First-principles data

With r²SCAN, we obtain for substitutional antimony on the silicon site (site 2 of 7) in 21R-SiC [R3m] (Sb doping level: 3.57%) a calculated widest gap near the Fermi level of 2.024 eV and a calculated gap between filled and empty levels of 0.000 eV. Measurements on undoped SiC (21R, R3m) find a band gap of 2.86 eV (exciton energy gap, at 4.2 or 6 K). Calculations on substitutional antimony on the arsenic site in half-Heusler TiIrAs (substitution level 1/16) with ωB97X yield a calculated widest gap near the Fermi level of 5.981 eV and a calculated gap between filled and empty levels of 5.981 eV.